DFT results

We ran r2SCAN+rVV10 on Cu on As's site in monoclinic As2Se3 (P21/c) (on the 4e site with 3 Se neighbours at a mean 2.43 Å) and found that its nearest-neighbor Cu-Se distance (charge state -2) is 2.31 angstrom and its off-center displacement of Cu (charge state -2) is 0.99 angstrom. When Cu on W's site in 2H-WSe2 (P63/mmc) is calculated with HSE06 hybrid DFT, the nearest-neighbor Cu-Se distance (charge state 0) is 2.41 angstrom, the off-center displacement of Cu (charge state 0) is 0.50 angstrom, the nearest-neighbor Cu-Se distance (charge state -1) is 2.39 angstrom, the off-center displacement of Cu (charge state -1) is 0.49 angstrom, the nearest-neighbor Cu-Se distance (charge state -2) is 2.39 angstrom and the off-center displacement of Cu (charge state -2) is 0.49 angstrom.